Simulation summary

the third transition state in the aqueous cleavage of the Ge-Si bond of Ge(SiH3)(OH)F-SiH3 (a cluster model of SiGe) by HF, 3 further explicit waters, etchant at 1 mol/L, associative path; at this point: 2 H transfers; ωB97M-V/SMD//B3LYP-D4; central Ge atomic charge (IAO) 1.42 e; leaving-silicon IAO charge -0.25 e
second transition state in the aqueous cleavage of the Ge-H bond of Ge(GeH3)3-H (a cluster model of germanium) by OH⁻ with N(CH3)4⁺, 3 further explicit waters, etchant at 1 mol/L, its parts already together, direct path with no adduct; at this point: H transfer; ωB97M-V/SMD//B3LYP-D4; central Ge atomic charge (IAO) 0.45 e; leaving-hydrogen IAO charge -0.47 e
second transition state in the aqueous cleavage of the Ge-Ge bond of Ge(OGeH3)2(GeH3)-GeH3 (a cluster model of germanium under its native oxide) by HF2⁻, 3 further explicit waters, etchant at 1 mol/L, direct path with no adduct; at this point: Ge-F forms and H transfer; ωB97M-V/SMD//B3LYP-D4; central Ge atomic charge (IAO) 1.35 e; leaving-germanium IAO charge -0.40 e; WBI of the forming Ge–F bond 0.14